First-principles data

At the HSE12s+SOC level, Ge2 Pb1 Sn1 Te6 [P312, No. 149] shows a density of states within about 0.2 eV of the Fermi level of 0.237 states/eV per atom. According to r²SCAN, VSi [P213] has a density of states within about 0.2 eV of the Fermi level of 0.445 states/eV per atom. According to r2SCAN+D3(BJ), Mo3 Nb2 [R-3m, No. 166] has a density of states within about 0.2 eV of the Fermi level of 0.533 states/eV per atom. At the MS2 level, CuAg [P-6m2] shows a density of states within about 0.2 eV of the Fermi level of 0.307 states/eV per atom and a mean Fermi velocity of 11.05 10⁵ m/s. At the r²SCAN level, ordered Ni3Sb0.5As0.5 [Cmmm, No. 65] shows a density of states within about 0.2 eV of the Fermi level of 0.805 states/eV per atom. According to OFR2, Hf2CSn MAX phase (sheared by +6.75% between the [1-100] and [0001] axes) has a density of states within about 0.2 eV of the Fermi level of 0.384 states/eV per atom. According to HSE12, Hf1 Ni1 Rh2 [P4/mmm, No. 123] has a density of states within about 0.2 eV of the Fermi level of 0.608 states/eV per atom and a mean Fermi velocity of 4.691 10⁵ m/s. According to SCAN+rVV10, Al1 C1 Ta1 Zr1 [P-6m2, No. 187] has a density of states within about 0.2 eV of the Fermi level of 0.365 states/eV per atom. At the PBEsol level, B2 CoGa (+2% strain along [001], no Poisson relaxation) (remark: doubtful: the average over energy may be far from the value at the Fermi level itself, and can even change the other way) shows a density of states within about 0.2 eV of the Fermi level of 0.676 states/eV per atom and a mean Fermi velocity of 2.693 10⁵ m/s. According to AM05, Pt2 Sc1 Si2 [C2/m, No. 12] has a density of states within about 0.2 eV of the Fermi level of 0.328 states/eV per atom. At the r2SCAN+SOC level, InGa3N3Sb [P3m1] shows a density of states within about 0.2 eV of the Fermi level of 0.135 states/eV per atom. At the BEEF-vdW level, Fe2 Mn1 Pt1 [R-3m, No. 166] (remark: not the ground state) shows a density of states within about 0.2 eV of the Fermi level of 0.786 states/eV per atom, a mean Fermi velocity of 3.464 10⁵ m/s, a spin polarisation near the Fermi level of -36.35 % and a largest spin moment on one atom of 3.189 μB.